{"compound": "Ni2Fe3Co2", "space_group": "R3m, No. 160", "system": "on the lattice of Co2Pd3Ni2", "method": "r²SCAN", "DOS within ~0.2 eV of EF [states/eV per atom]": 1.063, "spin polarisation near the Fermi level [%]": -73.70, "largest local spin magnetic moment μ_spin [μB]": 3.080}
{"compound": "Au2AgCu2In2", "space_group": "C2/m", "method": "HSE", "DOS within ~0.2 eV of EF [states/eV per atom]": 0.221}